| compound | system | theory | remark | stable charge across the gap of monolayer WSe2 [e] |
|---|---|---|---|---|
| an O dangling bond (backed by two Hf) with added H near the interface of amorphous HfO2 on monolayer WSe2 | 1.4 Å into the amorphous HfO2 from interface 2 | HISS | one site in one model; shallow levels aren't counted; a lower structure may be missing | 0.00 |